Calculated properties

With transition-state theory on optB88-vdW//r²SCAN+rVV10, we obtain for the reaction Mo(cht)(CO)3 → C10H7MoO3* + H* (by C-H scission; Mo(cht)(CO)3 = tricarbonyl(cycloheptatriene)molybdenum) at a full inhibitor layer of butylphosphonic acid (bound by BuPO3H2 → PC4H10O3* + ½ H2; 5.4 per nm²) on bare W(110) (1.48 nm² cell, gas at 10 Pa) (remark: not checked against measurements; a surface atom is drawn up, over an unknown barrier; from a constrained structure, not a true saddle; the final products' energy is unknown; the inhibitors move aside, over an unknown barrier; with estimated vibrations) a log10 of the net rate per site in s⁻¹, ignoring competing reactions (150 °C) of -106.9, a log10 of the net rate per site in s⁻¹, ignoring competing reactions (250 °C) of -87.4 and a log10 of the net rate per site in s⁻¹, ignoring competing reactions (350 °C) of -74.1.
Calculations on the reaction [C6H6N]* + ZrCl4 → Cl* + [C6H6N]ZrCl3 at a full inhibitor layer of aniline (bound by aniline → C6H6N* + ½ H2; 4.5 per nm²) on clean (100)-oriented TiN surface (1.78 nm² supercell, gas pressure 10 Pa) with transition-state theory on rev-vdW-DF2//r²SCAN+rVV10 (remark: not checked against measurements; from a constrained structure, not a true saddle; in the adsorbed product the ligand only bridges to the surface; the constraint may raise the top; with estimated vibrations) yield a log10 of the net rate per site in s⁻¹, ignoring competing reactions (150 °C) of -17.9, a log10 of the net rate per site in s⁻¹, ignoring competing reactions (250 °C) of -14.8 and a log10 of the net rate per site in s⁻¹, ignoring competing reactions (350 °C) of -12.6.
Calculations on the reaction N-H* + Ru(tmm)(CO)3 → N-Ru(CO)3(tmm·H)* (Ru(tmm)(CO)3 = tricarbonyl(trimethylenemethane)ruthenium) at a full inhibitor layer of octylphosphonic acid (bound by OctPO3H2 + NH2* → PC8H18O3* + NH3; 4.3 per nm²), less one molecule per cell, on amorphous Si₃N₄ with surface densities of 4.3 NH₂ and 4.3 NH per nm² (1.16 nm² supercell, gas pressure 10 Pa) with transition-state theory on optB88-vdW//r²SCAN+rVV10 (remark: not checked against measurements; a lower path may exist; energies may be too low, as the slab itself rearranged; from a constrained structure, not a true saddle; its edge-sharing tetrahedra may be unusually reactive; one patch of a glass that a learned potential made; the reference layer relaxed to a lower form; the slab has a lower form; with estimated vibrations) yield a log10 of the rate constant of the reaction from the adsorbed state in s⁻¹ (250 °C) of -44.5.
With transition-state theory on r²SCAN+rVV10, we obtain for the reaction [C4H9S]* + Hf(NMe2)4 → NMe2* + [C4H9S]Hf(NMe2)3* (Hf(NMe2)4 = tetrakis(dimethylamido)hafnium) at a full inhibitor layer of butanethiol (bound by BuSH → C4H9S* + ½ H2; 5.9 per nm²) on Cu (100), bare (1.01 nm² supercell, gas pressure 10 Pa) (remark: not checked against measurements; a higher saddle may lie on the way; a product has no bond to the surface, and might desorb; a surface atom is drawn up, over an unknown barrier; an inhibitor lifts off the surface, over an unknown barrier; from a constrained structure, not a true saddle; includes a rearrangement of the surface; the product can fall back, so it assumes a further step that takes 1 s; the separated products may be too high; the top may be a constrained point on the way into the layer; with estimated vibrations) a log10 of the net rate per site in s⁻¹, ignoring competing reactions (150 °C) of -40.1, a log10 of the net rate per site in s⁻¹, ignoring competing reactions (250 °C) of -36.0 and a log10 of the net rate per site in s⁻¹, ignoring competing reactions (350 °C) of -33.2.
With transition-state theory on rev-vdW-DF2//r²SCAN+rVV10, we obtain for tetrakis(dimethylamido)hafnium adsorbed on a full inhibitor layer of butyl(dimethylamino)dimethylsilane (bound by SiMe2(nBu)(NMe2) + H* → SiC6H15* + C2H7N; 2.5 per nm²), less one molecule per cell, on amorphous HfO2 with 6.7 OH per nm² (1.19 nm² cell, gas at 10 Pa) (remark: not checked against measurements; one patch of a glass that a learned potential made; with estimated vibrations) a log10 of the equilibrium fractional coverage by the intact molecule, ignoring reactions (250 °C) of -16.3.
Calculations on the initial uptake of tetrakis(dimethylamido)hafnium with no inhibitor on bare W(110) versus hydroxylated hexagonal La2O3(0001), with 10.0 OH per nm² (10 Pa precursor partial pressure) with transition-state theory on optB88-vdW//r²SCAN+rVV10 (no better than guessing on published processes) (remark: r2SCAN+rVV10 missed its lab check on sticking probabilities; first steps on ideal surfaces, not a film's selectivity; the slab has a lower form; this approach missed its lab check on selectivity; uptake on W(110) may be too high) yield a log10 of the uptake rate on W(110) over that on La2O3 (150 °C) of 0.0, a log10 of the uptake rate on W(110) over that on La2O3 (250 °C) of 0.0 and a log10 of the uptake rate on W(110) over that on La2O3 (350 °C) of 0.0.
Calculations on (cyclopentadienyl)tris(dimethylamido)hafnium adsorbed on Si0.5Ge0.5(100)-(2×1), with one H on each dimer atom (1.22 nm² cell) with transition-state theory on optB88-vdW//r²SCAN+rVV10 (remark: not checked against measurements; one random arrangement of the alloy) yield a log10 of the rate constant of molecular desorption in s⁻¹ (150 °C) of 9.9, a log10 of the rate constant of molecular desorption in s⁻¹ (250 °C) of 11.6 and a log10 of the rate constant of molecular desorption in s⁻¹ (350 °C) of 12.8.
Calculations on (cyclopentadienyl)trimethoxohafnium adsorbed on amorphous RuO₂ film on Ru(0001) bearing 3.8 OH/nm² (model of the native oxide on Ru) (simulation cell cross-section 1.57 nm²) with transition-state theory on optB88-vdW//r²SCAN+rVV10 (remark: not checked against measurements; includes a change of the surface's moments; includes a rearrangement of the surface; its electronic state is in doubt; one patch of a glass that a learned potential made) yield a Arrhenius activation energy of molecular desorption (250 °C) of 2.22 eV, a log10 of the rate constant of molecular desorption in s⁻¹ (150 °C) of -3.4, a log10 of the rate constant of molecular desorption in s⁻¹ (250 °C) of 1.7, a log10 of the rate constant of molecular desorption in s⁻¹ (350 °C) of 5.1 and a log10 of the rate constant of molecular desorption in s⁻¹ (450 °C) of 7.6.
Calculations on the reaction O-H* + Ru(EtCp)(dmpd) → O-Ru(EtCp)* + Hdmpd (Ru(EtCp)(dmpd) = (2,4-dimethylpentadienyl)(ethylcyclopentadienyl)ruthenium) on amorphous MoO₃ surface bearing 4.1 OH groups per square nanometer, a model of the native oxide on Mo metal (simulation cell cross-section 1.46 nm²) with r²SCAN+rVV10 (remark: this method missed its lab check on barriers; from a constrained structure, not a true saddle; one patch of a glass that a learned potential made) yield a transition-state energy (relative to the separated reactants) of -0.54 eV.
Calculations on the reaction MoO2Cl2 → MoO2Cl* + Cl* at a full inhibitor layer of (dimethylamino)trimethylsilane (bound by SiMe3(NMe2) → SiC5H14N* + ½ H2; 2.0 per nm²) on bare Rh(111) (0.99 nm² cell, gas at 10 Pa) with transition-state theory on rev-vdW-DF2//r²SCAN+rVV10 (remark: not checked against measurements; its electronic state is in doubt; r2SCAN+rVV10's magnetism here may be an artefact; with estimated vibrations) yield a Arrhenius activation energy of the reaction from the adsorbed state (400 °C) of 1.12 eV, a log10 of the rate constant of the reaction from the adsorbed state in s⁻¹ (400 °C) of 4.8, a log10 of the reverse rate constant in s⁻¹ (400 °C) of 0.2 and a log10 of the forward rate per site in s⁻¹, ignoring the reverse reaction (400 °C) of 3.3.
Calculations on the reaction [C4H8S]H* + RuO4 → [C4H8S]ORuO2(OH)* at a full inhibitor layer of butanethiol (bound by BuSH → C4H9S* + ½ H2; 5.7 per nm²) on Ru (0001), bare (1.57 nm² supercell, gas pressure 10 Pa) with transition-state theory on r²SCAN+rVV10 (remark: not checked against measurements; each molecule is taken to wait as the bound ion; the adsorbed precursor is ionized, so this holds only at about one per cell; with estimated vibrations) yield a log10 of the net rate per site in s⁻¹, ignoring competing reactions (250 °C) of -2.3 and a log10 of the net rate per site in s⁻¹, ignoring competing reactions (350 °C) of -1.8.
Calculations on the reaction Si-H* + HfCp(NMe2)3 → Si-Hf(C5H5)(NMe2)2* + HNMe2 (HfCp(NMe2)3 = (cyclopentadienyl)tris(dimethylamido)hafnium) on Si(100)-(2×1) with one Si–NH₂ and one Si–H per dimer and all Si–NH₂ sites along the same edge of the row (1.18 nm² supercell, gas pressure 10 Pa) with transition-state theory on optB88-vdW//r²SCAN+rVV10 (remark: r2SCAN+rVV10 missed its lab check on sticking probabilities; a lower path may exist; with estimated vibrations) yield a log10 of the net rate per site in s⁻¹, ignoring competing reactions (150 °C) of -4.8, a log10 of the net rate per site in s⁻¹, ignoring competing reactions (250 °C) of -4.9, a log10 of the net rate per site in s⁻¹, ignoring competing reactions (350 °C) of -4.9 and a log10 of the net rate per site in s⁻¹, ignoring competing reactions (450 °C) of -4.9.
With transition-state theory on optB88-vdW//r²SCAN+rVV10, we obtain for the reaction Mo(PhEt)(PhEt·H)* + H2 → MoH(PhEt)* + PhEt·H2 on methylated amorphous SiO2 (a model of SiOCH), with 2.8 Si-CH3 and 1.4 OH per nm², carrying the product of O-H* + Mo(PhEt)2 → O-Mo(PhEt)(PhEt·H)* (1.45 nm² cell, gas at 10 Pa) (remark: not checked against measurements; a lower path may exist; one patch of a glass that a learned potential made; the precursor's own reaction is doubtful; the slab may have a lower form) a log10 of the net rate per site in s⁻¹, ignoring competing reactions (150 °C) of -8.5, a log10 of the net rate per site in s⁻¹, ignoring competing reactions (250 °C) of -6.4, a log10 of the net rate per site in s⁻¹, ignoring competing reactions (350 °C) of -5.0 and a log10 of the net rate per site in s⁻¹, ignoring competing reactions (450 °C) of -4.0.
Calculations on the reaction C2H3O2* → C2H3O* + O* at a full inhibitor layer of acetic acid (bound by AcOH → C2H3O2* + ½ H2; 5.2 per nm²) on clean c-TaN(100), distorted (simulation cell cross-section 1.54 nm²) with transition-state theory on r²SCAN+rVV10 (remark: this method missed its lab check on layers' densities and losses; a structure isn't fully relaxed; the ideal slab's distortion is peculiar to this cell; with estimated vibrations) yield a log10 of the prefactor of the forward reaction in s⁻¹ (250 °C) of 13.5 and a log10 of the rate constant of the forward reaction in s⁻¹ (250 °C) of -7.4.
With transition-state theory on rev-vdW-DF2//r²SCAN+rVV10, we obtain for the reaction Mo(cht)(CO)3 → Mo(cht)(CO)2* + CO* (Mo(cht)(CO)3 = tricarbonyl(cycloheptatriene)molybdenum) at a full inhibitor layer of aniline (bound by aniline → C6H6N* + ½ H2; 2.6 per nm²) on bare Mo(110) (1.54 nm² cell, gas at 10 Pa) (remark: not checked against measurements; from a constrained structure, not a true saddle; its electronic state is in doubt; the top is only an upper limit; the top may be a constrained point on the way into the layer; with estimated vibrations) a log10 of the net rate per site in s⁻¹, ignoring competing reactions (150 °C) of -28.4, a log10 of the net rate per site in s⁻¹, ignoring competing reactions (250 °C) of -23.9 and a log10 of the net rate per site in s⁻¹, ignoring competing reactions (350 °C) of -20.7.
With transition-state theory on r²SCAN+rVV10, we obtain for the reaction [C4H9S]* + MoO2Cl2 → Cl* + [C4H9S]MoO2Cl at a full inhibitor layer of butanethiol (bound by BuSH + OH* → C4H9S* + H2O; 5.8 per nm²), less one molecule per cell, on hydroxylated hexagonal La₂O₃(0001) (10.0 OH/nm²) (1.20 nm² supercell, gas pressure 10 Pa) (remark: not checked against measurements; from a constrained structure, not a true saddle; other bonds change too; the products lie above the transition state; the slab has a lower form; the surface has many forms, and lower ones may exist; with estimated vibrations) a log10 of the net rate per site in s⁻¹, ignoring competing reactions (250 °C) of 2.2, a log10 of the net rate per site in s⁻¹, ignoring competing reactions (400 °C) of 1.4 and a log10 of the net rate per site in s⁻¹, ignoring competing reactions (550 °C) of 1.0.
Calculations on the reaction Si-H* + Hf(NEtMe)4 → Si-NEtMe* + HfH(NEtMe)3 (Hf(NEtMe)4 = tetrakis(ethylmethylamido)hafnium) on H/4H-SiC(0001) (one H on every first-layer Si) (1.56 nm² supercell, gas pressure 10 Pa) with transition-state theory on r²SCAN+rVV10 (remark: this method missed its lab check on sticking probabilities; a lower path may exist; on the hexagonally stacked one of this polytype's two terraces; with estimated vibrations) yield a log10 of the net rate per site in s⁻¹, ignoring competing reactions (150 °C) of -30.1, a log10 of the net rate per site in s⁻¹, ignoring competing reactions (250 °C) of -25.3, a log10 of the net rate per site in s⁻¹, ignoring competing reactions (350 °C) of -22.0 and a log10 of the net rate per site in s⁻¹, ignoring competing reactions (450 °C) of -19.6.
With transition-state theory on HSE06-D3(BJ)//r²SCAN+rVV10, we obtain for the reaction MoH2(C5H5)* + H2 → MoH3(C5H5)* + H* (with that H on an atom that held the fragment) on amorphous Al2O3 with 7.2 OH per nm², carrying the product of O-H* + MoCp2H2 → O-MoH2(C5H5)* + CpH (1.11 nm² cell, gas at 10 Pa) (remark: not checked against measurements; one patch of a glass that a learned potential made; the slab has a lower form) a Arrhenius activation energy of the reaction from the adsorbed state (250 °C) of 1.03 eV, a log10 of the rate constant of the reaction from the adsorbed state in s⁻¹ (250 °C) of 0.3, a log10 of the reverse rate constant in s⁻¹ (250 °C) of 8.7 and a log10 of the forward rate per site in s⁻¹, ignoring the reverse reaction (250 °C) of -6.9.
Calculations on the initial uptake of (cyclopentadienyl)tris(dimethylamido)hafnium with no inhibitor on Si(100)-2×1 with mixed OH/H dimers (one OH and one H each, OH all on the same side of the row) vs a-SiO₂ (4.1 OH nm⁻²) (10 Pa precursor partial pressure) with transition-state theory on optB88-vdW//r²SCAN+rVV10 (no better than guessing on published processes) (remark: r2SCAN+rVV10 missed its lab check on sticking probabilities; first steps on ideal surfaces, not a film's selectivity; one patch of a glass that a learned potential made; the slab has a lower form; this approach missed its lab check on selectivity) yield a log10 of the uptake rate on hydroxylated Si over that on SiO2 (150 °C) of 0.0, a log10 of the uptake rate on hydroxylated Si over that on SiO2 (250 °C) of 0.0 and a log10 of the uptake rate on hydroxylated Si over that on SiO2 (350 °C) of 0.0.
With transition-state theory on r²SCAN+rVV10, we obtain for the reaction [C2H3O2]* + Hf(NMe2)4 → NMe2* + [C2H3O2]Hf(NMe2)3* (Hf(NMe2)4 = tetrakis(dimethylamido)hafnium) at a full inhibitor layer of acetic acid (bound by AcOH → C2H3O2* + H*; 3.2 per nm²), less one molecule per cell, on clean C54-TiSi₂(001) surface (1.57 nm² supercell, gas pressure 10 Pa) (remark: not checked against measurements; an unconfirmed saddle; the product can fall back, so it assumes a further step that takes 1 s; the slab has a lower form; with estimated vibrations) a log10 of the net rate per site in s⁻¹, ignoring competing reactions (150 °C) of -11.9 and a log10 of the net rate per site in s⁻¹, ignoring competing reactions (250 °C) of -9.3.
With transition-state theory on HSE06-D3(BJ)//r²SCAN+rVV10, we obtain for the reaction [C6H5N]H* + Ru(EtCp)2 → [C6H5N]Ru(EtCp)* + EtCpH (Ru(EtCp)2 = bis(ethylcyclopentadienyl)ruthenium) at a full inhibitor layer of aniline (bound by aniline + OH* → C6H6N* + H2O; 4.3 per nm²) on OH-terminated amorphous InGaZnO₄ (6.9 OH nm⁻²) (1.16 nm² supercell, gas pressure 10 Pa) (remark: not checked against measurements; from a constrained structure, not a true saddle; its electronic state is in doubt; one patch of a glass that a learned potential made; the final products' energy is unknown; the slab has a lower form; with estimated vibrations) a log10 of the net rate per site in s⁻¹, ignoring competing reactions (150 °C) of -76.0, a log10 of the net rate per site in s⁻¹, ignoring competing reactions (250 °C) of -61.7 and a log10 of the net rate per site in s⁻¹, ignoring competing reactions (350 °C) of -52.0.